DFT results

InMg₂CuSe₄ (Cm), (110) facet, terminated by Cu over Se, from the bulk band edges by DFT-HSE06 => electron affinity 4.55 eV
tellurium(IV) oxide (C2), (001) facet, terminated by half a plane of O over O and Te, from the bulk band edges by DFT-r2SCAN => electron affinity 2.32 eV
CuAg₂PS₄ (I4̄), (001) facet, terminated by Ag (out of AgCu) over 2 S, from the bulk band edges by DFT-r2SCAN => electron affinity 3.53 eV
Cs₃Y₂N₉H₁₈ (R3̄c), (112̄0) facet, terminated by 2 H over 2 H and 2 Cs, from the bulk band edges by DFT-HSE06 => electron affinity 0.24 eV
VTiLa₂O₆ (P2₁/c), (101̄) facet, terminated by O over O and O, from the bulk band edges by DFT-HSE06 => electron affinity 1.85 eV
ZnCdTe₂ (P4̄m2), (112) facet, terminated by Te over CdZn, from the bulk band edges by r2SCAN+rVV10 => electron affinity 4.01 eV
cubic tricalcium dinitride, (110) facet, terminated by Ca₂N over Ca₂N₂, from the bulk band edges by DFT-HSE06 => electron affinity 1.38 eV
La2BiCuS5 (Pnma), (100) surface, ending in S over Bi, from the bulk band edges by DFT-HSE06 => electron affinity 3.79 eV
Ga4Sb3As (P-43m), (100) surface, ending in half a plane of SbAs over 2 Ga, from the bulk band edges by DFT-HSE06 => electron affinity 4.44 eV
GeSi₃ (P4̄m2), (001) facet, terminated by Ge over Si, from the bulk band edges by DFT-r2SCAN => electron affinity 4.37 eV
SrCa4Se5 (C2/m), (31-2) surface, ending in SrCa4Se5 over SrCa4Se5, from the bulk band edges by DFT-HSE06 => electron affinity 2.17 eV
PrTeCl (P4/nmm), (111) facet, terminated by Pr over Te, from the bulk band edges by DFT-HSE06 (remark: 4f levels left out) => electron affinity 3.69 eV
V₂Ni₂SrO₈ (I4₁cd), (110) facet, terminated by half a plane of O over O (out of NiV₂O₄), NiV₂O₃ (out of NiV₂O₄), half a plane of O, O, Sr₂Ni₂O₂, O and 2 O, from the bulk band edges by r2SCAN+U => electron affinity 5.32 eV
CaWO4 (P2/c), (11-1) surface, ending in O over O and O, from the bulk band edges by DFT-r2SCAN => electron affinity 3.86 eV
CaMgB14 (Imma), (010) surface, ending in half a plane of CaMg over B, from the bulk band edges by DFT-HSE06 => electron affinity 2.46 eV
SnCdAg₂Se₃S (Cm), (112̄) facet, terminated by Ag over S, from the bulk band edges by DFT-HSE06 => electron affinity 5.15 eV